Calculated properties

Task: estimate the GGA-PBEsol result for P substituting for N in W3Ni2N [P4132] (1 in 4).
Answer: density of states within about 0.4 eV of the Fermi level 0.609 states/eV per atom

Task: estimate the GGA-PBEsol result for Pt substituting for Cu (6-fold site) in CuFeSe2 [P-42m] (1 in 8).
Answer: density of states within about 0.4 eV of the Fermi level 0.459 states/eV per atom, net spin moment of the cell 0.000 μB and largest spin moment on one atom 2.768 μB

Task: estimate the r²SCAN+D3(BJ) result for SnTaS₂Se₂ [P3̄m1].
Answer: density of states within about 0.4 eV of the Fermi level 0.287 states/eV per atom

Task: estimate the HSE12s+SOC result for a Nb_Ta center (site 3 of 3) in TaVC₂ [P3] (1 out of 9).
Answer: density of states within about 0.4 eV of the Fermi level 0.357 states/eV per atom

Q: What does GGA-PBEsol give for BiCa₃O₆ [R3̄]?
A: The density of states within about 0.4 eV of the Fermi level is 0.957 states/eV per atom.

Q: What does r²SCAN+D3(BJ)-ATM give for a neutral Sc_Cu center in GaCuHfSc [F4̄3m] (32-atom supercell)?
A: The density of states within about 0.4 eV of the Fermi level is 0.593 states/eV per atom, the spin polarisation near the Fermi level is 10.81 %, the net spin moment of the cell is 9.201 μB and the largest spin moment on one atom is 0.932 μB.

Task: estimate the HSE result for an As_N center in Y₂NO [R3̄m] (1 out of 7).
Answer: density of states within about 0.4 eV of the Fermi level 0.229 states/eV per atom

Q: What does r²SCAN+rVV10 give for a Ru_Co center in Co₂CaSiP [I4mm] (1 out of 10)?
A: The density of states within about 0.4 eV of the Fermi level is 0.505 states/eV per atom.

Q: What does optB88-vdW give for a Na_Ca center in TaCaBa₂O₆ [C2/m] (1 out of 4)?
A: The density of states within about 0.4 eV of the Fermi level is 0.877 states/eV per atom.

Q: What does r²SCAN give for Mg2CoSn [P63/mmc]?
A: The density of states within about 0.4 eV of the Fermi level is 0.625 states/eV per atom.

Task: estimate the GGA-PBEsol result for InNi₂O₄ [I4₁/amd].
Answer: density of states within about 0.4 eV of the Fermi level 0.429 states/eV per atom, spin polarisation near the Fermi level 79.19 % and largest spin moment on one atom 1.153 μB

Q: What does HSE12s give for a S_N center in In₃La₉N₂ [P3̄m1] (1 out of 4)?
A: The density of states within about 0.4 eV of the Fermi level is 0.650 states/eV per atom.

Task: estimate the rev-vdW-DF2 result for a neutral V_Ta center (site 2 of 2) in Ta₂AlTiC₄ [P2/m] (32-atom supercell).
Answer: density of states within about 0.4 eV of the Fermi level 0.237 states/eV per atom

Q: What does GGA-PBEsol give for a neutral Vac_Sn center (next to 4 S and 2 Se) in Sn₃VS₆Se₂ [Cm] (24-atom supercell)?
A: The density of states within about 0.4 eV of the Fermi level is 0.193 states/eV per atom, the net spin moment of the cell is 0.000 μB and the largest spin moment on one atom is 0.000 μB.

Task: estimate the vdW-DF3-opt1 result for a neutral V_Ni center in CuNiCaSi₂ [I4̄m2] (25-atom supercell).
Answer: density of states within about 0.4 eV of the Fermi level 0.475 states/eV per atom

Q: What does OFR2 give for a neutral Au vacancy in Ca3Au2AgIn3 [P31m] (27-atom cell)?
A: The density of states within about 0.4 eV of the Fermi level is 0.532 states/eV per atom.